{"formula": "Pd8Mn", "sg": "I4/mmm, No. 139", "case": "neutral Mn antisite on the Pd site (next to 2 Mn and 10 Pd), supercell of 27 atoms", "xc": "DFT-PBEsol", "mean density of states in a window of roughly ±0.4 eV centred on E_F [states/eV per atom]": 1.139, "degree of spin polarisation around E_F [%]": 18.62, "total spin magnetic moment of the cell [μ_B]": 19.75, "maximum site-projected spin moment [μ_B]": 3.885}
{"formula": "(110)-oriented SnTa2O6 surface", "sg": "C2/m, No. 12", "case": "d_slab = 10.6 Å", "xc": "DFT-HSE06", "mean nearest-neighbour (NN) spacing [Å]": 1.918, "slab thickness d between the centres of the outermost atoms [Å]": 10.62, "minimum interatomic distance [Å]": 1.730}
{"formula": "W3TaS5Se3", "sg": "P3m1, No. 156", "case": "neutral Cu at an interstitial site, supercell of 36 atoms", "xc": "SOGGA", "mean density of states in a window of roughly ±0.4 eV centred on E_F [states/eV per atom]": 0.204}
{"formula": "AlIn4CuSe8", "sg": "P-42m, No. 111", "xc": "optB88-vdW", "elastic tensor component C33 [GPa]": 45.49, "elastic tensor component C44 [GPa]": 22.95, "Voigt-Reuss-Hill Poisson ratio ν_VRH": 0.288}
{"formula": "Ti2Ag3LiCs4Te8", "sg": "C2, No. 5", "xc": "PET-MAD-S 1.6 (machine-learned potential)", "Voigt–Reuss–Hill shear modulus [GPa]": 9.27, "VRH-averaged elastic modulus E [GPa]": 23.76, "maximum zone-centre vibrational frequency of the computational cell [cm-1]": 338.3, "energy relative to the composition-weighted average of Cs2Li2TiTe4 and Cs2Ag2TiTe4 in their C222 forms [meV per atom]": -2.723, "Voigt-Reuss-Hill Poisson ratio ν_VRH": 0.282, "polycrystalline longitudinal elastic wave velocity v_l [km/s]": 2.459}
{"formula": "(010)-oriented In4PdIrBa2 surface", "sg": "Amm2, No. 38", "case": "d_slab = 9.0 Å", "xc": "DFT-r2SCAN", "mean density of states in a window of roughly ±0.2 eV centred on E_F [states/eV per atom]": 0.494}
{"formula": "Ba3Ta2O8", "sg": "R-3m", "case": "Ti substituting for Ta, 1 in 4", "xc": "DFT-HSE06", "remark": "doubtful: it includes the strain energy of another functional's geometry", "energy of substitution [eV]": 2.90}
{"formula": "(001)-oriented Al2IrSc surface", "sg": "Cmcm, No. 63", "case": "d_slab = 10.5 Å", "xc": "r²SCAN+SOC", "work function Φ [eV]": 4.06}
{"formula": "(100)-oriented PbFCl-type NdSF surface", "case": "d_slab = 9.7 Å", "xc": "DFT-r2SCAN", "net spin moment [μ_B/atom]": 1.00}
{"formula": "Ag3Cu4", "sg": "I4mm", "xc": "mBEEF", "mean density of states in a window of roughly ±0.4 eV centred on E_F [states/eV per atom]": 0.280}
{"formula": "Th3P4-type La3Te4", "case": "substitutional S on the Te site, substitution level 1/16", "xc": "OFR2", "mean density of states in a window of roughly ±0.4 eV centred on E_F [states/eV per atom]": 0.824}
{"formula": "Al8In", "sg": "I4/mmm, No. 139", "xc": "MS1", "mean density of states in a window of roughly ±0.2 eV centred on E_F [states/eV per atom]": 0.422}